* Re substituted at the Zr position in non-crystalline Ni50Zr50, mean over sites: PBEsol on r2SCAN geometries (remark: not checked against measurements; a learned potential made the glass; only 1 site gave a value; sites were chosen for an easy hop of the host's atom) hopping barrier to a neighbouring vacant Zr site 1.05 eV
* Be on Zr's site in amorphous Zr41Si11N48, mean over sites: RPBE on r2SCAN geometries (remark: not checked against measurements; a learned potential made the glass; other atoms move most in some hops; some hops don't start from their lowest state; sites were chosen for an easy hop of the host's atom) hopping barrier to a neighbouring vacant Zr site 0.77 eV